DFT results

According to RPBE ΔSCF on r²SCAN+rVV10 geometries, a Cl atom (in Cl3Ge; bonded to Ge, and to Ir of the surface; one of 2 alike) of reacted GeCl4 (split into Cl3Ge (on Ir) and Cl (on Ir)) on pristine Ir(111) (surface concentration Γ = 0.98 nm⁻²) (remark: not checked against measurements; other products may be lower) has a Cl 2p3/2 binding energy plus the adsorbate-free surface's work function minus the 2p3/2 binding energy of Cl bonded to Ge in gaseous GeCl$_4$ of -2.47 eV.

At the HSE06 ΔSCF on r²SCAN+rVV10 geometries level, a Cl atom (in Cl2Hf; bonded to Hf; one of 2 alike) of reacted HfCl4 (split into Cl2Hf (on Si) and 2 × Cl (on Si)) on Si(100)-p(2×2) (clean, buckled dimers) (surface concentration Γ = 0.85 nm⁻²) (remark: not checked against measurements; other products may be lower) shows a Cl 2p3/2 core-level shift with respect to Hf-bound Cl in gaseous HfCl$_4$ of -2.06 eV.

At the PBEsol ΔSCF on r²SCAN+rVV10 geometries level, a Cl atom (in Cl2HHfO; bonded to Hf, and to Hf of the surface) of the adsorbed product of the step O-HfCl3* + H2O → O-HfCl2(OH)* + HCl (earlier: HfCl4 binds at O-H and loses Cl as HCl) on hydroxylated monoclinic HfO$_2$ ($\bar{1}$11) facet with 2.3 terminal OH and 2.3 μ-OH groups per nm² (surface concentration Γ = 0.76 nm⁻²) (remark: not checked against measurements; the product may have lower forms) shows a Cl 2p3/2 core-level shift with respect to Hf-bound Cl in gaseous HfCl$_4$ of -2.45 eV.

At the r²SCAN ΔSCF on r²SCAN+rVV10 geometries level, a Cl atom (bonded to Ta; Cl-Ta 2.31 Å; one of 4 alike) of intact adsorbed TaCl5 on α-quartz SiO$_2$(0001) with a geminal silanol density of 9.7 nm⁻² (surface concentration Γ = 0.70 nm⁻²) (remark: not checked against measurements) shows a Cl 2p3/2 binding energy shift vs. Ta-bonded Cl in gaseous TaCl$_5$ (Cl–Ta bond length 2.27 Å) of -1.50 eV, an initial-state part of the Cl 2p3/2 shift (relative to Cl bonded to Ta in gaseous TaCl5, 2.27 Å from its heavy neighbour) of -0.75 eV and a final-state (screening) part of the Cl 2p3/2 shift (relative to Cl bonded to Ta in gaseous TaCl5, 2.27 Å from its heavy neighbour) of -0.75 eV.